First-principles data

Calculations on SrSn (010) (Cmcm)/SiO2 (01-11) (P3221) with r2SCAN+rVV10 (remark: this method failed a lab check: work of separation) yield a work of separation per unit area of 1.08 J m-2.
With a dielectric-dependent hybrid with spin–orbit coupling, we obtain for La0.5Bi0.5ScO3/CaSnO3 on GdScO3(001) (remark: this method failed a lab check: barrier for electrons) a conduction band offset ΔE_c (positive if lower in La0.5Bi0.5ScO3) of -0.474 eV.
With r2SCAN+rVV10, we obtain for TiC (100) (Fm-3m)/BeO (10-10) (P63mc) a shortest distance across the interface of 2.05 angstrom and a potential step due to the interface dipole of 0.189 eV.
With r2SCAN+rVV10 with HSE06 band edges, we obtain for SrMg2N2 (0001) (P-3m1) deposited on ZrGeO4 (112) (I41/a) a valence band offset ΔE_v (positive if lower in ZrGeO4) of 2.52 eV and a conduction band offset ΔE_c (positive if lower in ZrGeO4) of -0.352 eV.
With r2SCAN+rVV10, we obtain for KCl (110) (Fm-3m)/Ba4Ta2O9 (0001) (P63/m), coincidence cell 2 a work of separation per unit area of 0.747 J m-2, a shortest distance across the interface of 2.46 angstrom and a potential step due to the interface dipole of 1.36 eV.
Calculations on LiPb (11-20) (R-3m) on a BN (0001) (P63/mmc) substrate with r2SCAN+rVV10 with HSE06 band edges (remark: this method failed a lab check: a barrier's change between two metals on one substrate) yield an n-SBH of 2.31 eV and a p-SBH of 3.21 eV.
Calculations on Hf3ZnN (Pm-3m, cubic) with r2SCAN yield an atomic volume of 16.7 Å^3/atom.
Calculations on Fe (110) on top of scheelite-structured CaWO4 (001) with r2SCAN+rVV10 with HSE06 band edges yield an n-SBH of 1.25 eV.